[PW6B95-D3(BJ)//ωB97X-D3(BJ)] vapor-phase ligand metathesis of TaH3F2 with SiH4 giving TaH4F and SiH3F (remark: not checked against measurements): enthalpy of reaction at 298 K = 110.1 kJ mol⁻¹
[rev-vdW-DF2] SiI3CH3* dissociating to CH3* + SiI3* on Mo/Si-terminated tetragonal MoSi2 (110) (remark: a much lower path may exist): C-Si bond length in the transition state (breaking bond) = 2.53 Å, absolute value of the transition-state imaginary frequency, frozen slab = 396 1/cm, net Bader charge on the adsorbate in the activated complex = -0.69 e, zero-point energy contribution to the forward activation barrier = -0.10 eV
[rev-vdW-DF2] Si2Cl6* → SiCl2SiCl3* + Cl* on Si-terminated Mo3Si(110) with 8.9 Si/nm² preadsorbed, supercell area of 1.35 nm² (remark: the saddle is mainly another motion than the bond's breaking): Si-Cl bond length in the transition state (breaking bond) = 2.15 Å, absolute value of the transition-state imaginary frequency, frozen slab = 56 1/cm, net Bader charge on the adsorbate in the activated complex = -0.35 e, zero-point energy contribution to the forward activation barrier = -0.02 eV
[TASK] Ga vacancy (V_Ga) near the heterojunction of pseudomorphic Al0.25Ga0.75N with GaN(0001), 1.6 Å from interface 1 toward the Al0.25Ga0.75N interior, Ga-face ((0001)) GaN abutting Al0.25Ga0.75N, 4 N neighbour shell (remark: one site in one model; one charge is only metastable; the defect moves or rebonds away from this site; the same calculation in HSE06 missed its lab check): Et − Ev (+4/+3), GaN = -0.56 eV
[ωB97M-V/C-PCM//B3LYP-D4] aqueous-phase Si–C bond cleavage by H2O in a Si(OH)3-CH3 cluster model of low-k organosilicate glass, neat H₂O, direct path not via an adduct, 4 added explicit H₂O (remark: this method missed its lab check; the change with temperature is unreliable): base-10 logarithm of the per-bond Eyring rate (s⁻¹) in neat water at 80 °C = -20.3, base-10 logarithm of the per-bond Eyring rate (s⁻¹) in neat water at 160 °C = -16.1
[ωB97M-V/SMD//B3LYP-D4] Si–N bond cleavage by aqueous OH⁻ in the silicon nitride cluster model SiF3-NHSiH3, 1 M etchant, 2 more waters treated explicitly, associative channel (remark: this method missed its lab check): ΔGRC relative to isolated reactants (T = 25 °C) = -3.1 kJ mol⁻¹, Gibbs free energy of the first transition state (Si-O bond formation and H transfer) relative to the separated reactants at 25 °C = 20.7 kJ mol⁻¹, free energy of intermediate 1 (adduct) at 25 °C with respect to the separated reactants = -86.1 kJ mol⁻¹, ΔG of TS2 vs. separated reactants (H transfer, 25 °C) = -22.3 kJ mol⁻¹, relative free energy at 25 °C of the adduct formed as the second intermediate, with the sum of the isolated reactants set to zero = -26.4 kJ mol⁻¹, relative Gibbs energy of the post-reaction complex (25 °C, separated reactants as zero) = -107.8 kJ mol⁻¹
[r2SCAN meta-GGA] diamond cubic Si (Fd-3m), Sn on Si's site next to Zn on Si's site, net spin 1 μB at charge -1 and 0 μB at charge -2 (remark: this method missed its lab check): (−/2−) charge transition level above the VBM = 0.73 eV, (−/2−) charge transition level below the CBM = 0.05 eV
[optB88-vdW//rev-vdW-DF2] the reaction Al(MeCp)I2* → Al(MeCp)I* + I* on Al-terminated D023-ZrAl3(110) (remark: this method puts whole depositions too far uphill): reaction energy with each species adsorbed separately = -0.28 eV
[optB86b-vdW on r2SCAN geometries] IrO2 (#136), dissolved Si, chemical potentials bounded by the elemental phases or spontaneous vacancy formation, competing compounds not considered (remark: the same calculation in r2SCAN missed its lab check): equilibrium activation energy Q for diffusion via Ir vacancies in the Ir-rich limit, measured from its lowest-energy site = 7.08 eV, equilibrium activation energy for diffusion by the Ir vacancy mechanism, relative to its most stable site (O-rich limit) = 4.25 eV
[TASK on r2SCAN geometries] heavily doped BAs (F-43m) with 1.56% substitution of B by Mg ([Mg] = 5.7×10²⁰ cm⁻³), without spin-orbit coupling, periodic arrangement of neutral dopant atoms, undoped bulk r2SCAN cell dimensions (remark: not checked against measurements): ratio of free-hole concentration to dopant concentration = 1
[LAK on r2SCAN geometries] amorphous Ga-Zn oxide (Ga:Zn = 5:1), Ga atom (bonded to 4 O; 3.51 Å from the defect) at interstitial H (charge -1; as H on metal; nearest metals Ga at 1.5 Å, Ga at 2.7 Å, Ga at 2.8 Å, Ga at 3.2 Å and Zn at 3.4 Å) (remark: such values missed their lab check; a learned potential made the glass; usually not the lowest form at this charge): C_Q (e²qQ/h) of ⁷¹Ga = -13.4 MHz
[r2SCAN on r2SCAN+rVV10 geometries] AlN(10-10), with one F on each top Al and one H on each top N, C atom (bonded to 3 H and N; one of 8 alike) of intact adsorbed Hf(NMe2)4, coverage 1.08 per nm²: Bader atomic charge q(C) in the electronic ground state = 0.42 e, final-state Bader charge of C, including the core-hole charge = -0.77 e, ΔN_Bader of the adsorbate (core-hole state minus ground state, overestimates charge transfer) = 0.10, range (max − min) of C 1s shifts over like atoms in the initial-state approximation = 0.86 eV
[ωB97M-V//r2SCAN+rVV10] α-cristobalite SiO2(101) with 4.9 single Si-OH groups per nm², reaction O-Fe(C5H5)* + NH3 → O-Fe(NH2)* + CpH (co-reactant's ligand exchange; following O-H* + FeCp2 → O-Fe(C5H5)* + CpH; the grafted Fe is bonded to one O and one OH of the surface), 1.63 nm² supercell (remark: not checked against measurements): reactant adsorption energy (negative if bound) = -0.98 eV, overall reaction energy, from separated reactants to separated products = 0.68 eV, overall reaction energy at the best site found, separated reactants to separated products = 0.60 eV, E(adsorbed products) − E(separated reactants), before desorption = -0.03 eV, desorption energy of the volatile product = 0.71 eV
[r2SCAN on HSE06 geometries] C (#227), H–Mg defect pair (H_{i}–Mg_{C}), charge +1, spin 1, about C3v symmetry, nucleus: C with 4 C at 1.52 to 1.55 Å, 2.28 Å from the atom with the most spin, mean of 6 alike: Voronoi atomic spin population ρ = 0.041 electrons
[RPBE//rev-vdW-DF2] reaction Ru(chd)(CO)3* → Ru(chd)(CO)2* + CO* on Al-terminated RuAl(100) precovered with 6.2 CH3 per nm², 1.61 nm² cell, chd: 1,3-cyclohexadiene (remark: the reactant is unbound in this method, so this means little): reaction barrier measured from the adsorbed reactant = 3.85 eV
[r2SCAN on HSE06 geometries] anatase TiO2 (I41/amd), Cr on Ti's site, charge +2, spin 1, about Cs symmetry, nucleus: O with 1 Cr at 1.87 Å and 2 Ti at 2.00 to 2.01 Å, 1.87 Å from the atom with the most spin, mean of 2 alike (remark: a lower, rearranged state exists; the ground state is unsure; in a test radical the isotropic part was over 25% off the all-electron value): a_iso(¹⁷O) = -8.13 MHz, ¹⁷O anisotropic HFCC A_aniso (A∥ = A_iso + 2A_aniso) = -5.72 MHz
[ωB97M-V/C-PCM//B3LYP-D4] bond-breaking attack by aqueous OH⁻, with N(CH3)4⁺ present, on the Si–O bond of the low-k SiOCH model cluster Si(CH3)2(OH)–OSi(OH)3, associative reaction path, 1 M etchant as a preformed complex, 3 added explicit waters (remark: this method missed its lab check; the change with temperature is unreliable): log10(k_Eyring/s⁻¹) per bond at 80 °C with 1 mol/L pre-associated etchant = -0.2
[PBEsol ΔSCF on r2SCAN+rVV10 geometries] clean Cu(111), Ti atom (in C4H12N2Ti; bonded to 2 N, and to 4 Cu of the surface) of the adsorbed product of the step Ti(NMe2)3* → Ti(NMe2)2* + NMe2* (earlier: Ti(NMe2)4 dissociates at its bond to NMe2), surface coverage 1.14 nm⁻² (remark: its lab check passed, but had no case like this; its calibration, in a metal, may not carry over; the product may have lower forms; less sure for a transition metal in a compound): BE(Ti 2p3/2) relative to the Fermi edge with single-line experimental calibration = 454.72 eV
[rev-vdW-DF2] double-layer WSSe with AbA BcB stacking order and Se-terminated outer surfaces (planes Se, W, S, S, W, Se), biaxial strain of -4%, stacking sequence read from the bottom up, capital letters denote anions (remark: not checked against measurements): potential step (top vacuum minus bottom vacuum) = -59.4 mV, interlayer C-mode frequency (rigid-layer approximation) = 15.8 1/cm, rigid-layer breathing mode frequency = 26.9 1/cm, K-point splitting of the top two valence bands = 62 meV, average electrostatic potential at the top-layer atoms relative to the bottom-layer atoms = -57.6 mV
[LAK on r2SCAN geometries] amorphous In-Ga-Zn-O (In:Ga:Zn = 2:1:2), H atom (neighbours Zn at 1.64 Å (which has 3 O), Ga at 1.66 Å (4 O), In at 2.23 Å (4 O); nearest O at 2.33 and 2.48 Å) at an O vacancy with one H 3.6 Å away (charge 0; as H on metal; the missing O was bonded to 1 In, 1 Ga and 1 Zn; the metals nearest to the vacant site are In at 1.9 Å, In at 2.0 Å, In at 2.1 Å, In at 3.3 Å and In at 3.8 Å) (remark: not checked against measurements; a learned potential made the glass; this form is never the stable one in HSE06): one-third of the trace of the ¹H hyperfine tensor = 17.6 MHz, ¹H hyperfine interaction along the principal axis of weakest coupling = 15.7 MHz, ¹H hyperfine coupling tensor principal component (intermediate in magnitude) = 16.7 MHz, strongest principal hyperfine coupling to the hydrogen-1 nucleus = 20.3 MHz
[r2SCAN+rVV10 on rescaled rev-vdW-DF2 geometries] atomic C on the Si/Ti-terminated C54-TiSi2(131) surface, a < b < c convention, 1.4 C nm⁻², ground-state site (remark: the same calculation in rev-vdW-DF2 missed its lab check on pure metals): adsorption energy E_ads of C referenced to CH4(g) − 2 H2(g) (negative when exothermic) = 1.84 eV
[LDA on r2SCAN+rVV10 geometries] unsupported (101) thin film of I41/amd anatase TiO2 with a thickness of 6 metal-atom layers, (2×1) surface supercell, unpassivated, 2 Ga_Ti + 1 V_O per 39 Å², dopants in the central layers (remark: not checked against measurements): solution energy (taking up β-Ga2O3 and giving off rutile TiO2) = 0.931 eV per Ga, absolute difference in vacuum-level step between the doped and undoped films = 0.06 eV
[rev-vdW-DF2] pristine (100) face of MgO, ordered monolayer of the sulfonic acid C18H38O3S (R-SO3H → RSO3* + H*, R = octadecyl, H* on a surface anion), 3.79 molecules/nm², 1 per cell: count of tail torsion angles in the gauche state = 0 per cell, average number of molecule–surface bonds = 2 per molecule, average adsorbate–substrate bond length d(O–Mg) = 2.08 Å
[r2SCAN+rVV10] short-circuited TiN(111)/ZrO2(001)/TiN(111) capacitor with a polar Pca2_1 film and Ti-terminated electrodes, 8 cation planes thick, rock-salt TiN strained to fit the film, abrupt single-domain model, polarization counted from cubic fluorite, with 1 O added for each outermost cation at its top interface, polarized toward the top interface (remark: the same calculation in HSE06 missed its lab check): Schottky barrier for electrons ΦBn (P away from the contact) = 0.97 eV, Φn (P pointing toward the interface) = 1.17 eV, Φp (P pointing away from the interface) = 3.49 eV, hole barrier Φh at the interface with positive bound polarization charge = 3.29 eV
[r2SCAN meta-GGA] amorphous In-Ga oxide (In:Ga = 1:1), O atom (bonded to 2 In and 1 Ga; 3.27 Å from the defect) at an O vacancy (charge 0; the missing O was bonded to 1 In and 2 Ga; nearest metals In at 1.5 Å, Ga at 1.8 Å, Ga at 2.5 Å, Ga at 3.0 Å and Ga at 3.6 Å) (remark: such values missed their lab check; a learned potential made the glass): C_Q (e²qQ/h) of ¹⁷O = 4.71 MHz, asymmetry parameter η of the electric field gradient tensor = 0.51
[ωB97M-V//ωB97X-D3(BJ)] product complex of the gas-phase protolysis NiCp(NO) + CH3OH → Ni(CH3O)(NO) + CpH, spin-zero state (remark: not checked against measurements; spin-contaminated): H − H(separated reactants) at 298 K = 81.0 kJ mol⁻¹
[DFT (PBEsol)] S at a (11-24)[1-100] STGB in hcp Ru, with 1.55 solute atoms per square nanometre (remark: the same calculation in r2SCAN missed its lab check): minimum segregation energy over all sites, relative to the most stable bulk Ru site (negative if bound) = -2.51 eV
[harmonic transition-state theory on RPBE//rev-vdW-DF2] the reaction Si3H8* → SiH3SiH2SiH2* + H* on Ru/Si-terminated CsCl-type RuSi(110) precovered with 14.4 Si per nm², 0.97 nm² cell (remark: the surface itself rearranges): log10 of the site-normalized backward rate constant in s⁻¹ at unit coverages, 300 °C = 2.8
[detailed balance with unit sticking on r2SCAN+rVV10//rev-vdW-DF2] CH3C(CH3)NH adsorbed on the Al-terminated Ni2Al3(10-11) surface (remark: the same calculation in rev-vdW-DF2 missed its lab check on binding energies): log₁₀ of the desorption rate coefficient in s⁻¹ at 200 °C = -6.4, log₁₀ of the desorption rate coefficient in s⁻¹ at 300 °C = -2.1, log₁₀ of the desorption rate coefficient in s⁻¹ at 400 °C = 1.0
[DD-r2SCAN] wurtzite GaN (#186), Li–Mn defect pair (Li_{i}–Mn_{Ga}), lowest-energy configuration for each charge state (remark: not checked against measurements): V_rel (q = 0) = 8.3 Å³, rate of change of formation energy with (001) in-plane biaxial tensile strain at charge 0 = -181 meV/%, minimum ∂E_form/∂ε over orientations, uniaxial tension along [100] with lateral relaxation, charge state 0 = -66 meV/%, dE_f/dε for uniaxial stress ∥ [100] (ε > 0 in tension, q = 0, max. over orientations) = -52 meV/%
[PBEsol ΔSCF on r2SCAN+rVV10 geometries] bare cubic TaN(100), distorted, surface N atom (bonded to 4 Ta, and to Hf of the adsorbate; 0.2 Å above the adsorbate-free surface's top heavy atom) beside intact adsorbed Hf(NMe2)4, coverage 0.65 per nm² (remark: its lab check passed, but had no case like this; the thin slab distorts; the surface is metastable, as it has a lower form; the slab is probably too thin, so it may be 0.4 eV off): BE(N 1s) relative to the Fermi edge with single-line experimental calibration = 397.96 eV, nitrogen 1s core-electron binding energy shift (ΔCEBE) from the same level in the substrate = -0.68 eV
[RPBE ΔSCF on r2SCAN+rVV10 geometries] bare (010) surface of NiSi (space group Pnma, b < a and b < c), Cl atom (bonded to W, and to Si of the surface; one of 2 alike) of intact adsorbed WCl5, surface coverage 0.89 nm⁻² (remark: its lab check passed, but had no case like this; the thin slab distorts; the surface is metastable, as it has a lower form; at best metastable, as a reacted form is lower): BE(Cl 2p3/2) relative to the Fermi edge with single-line experimental calibration = 199.14 eV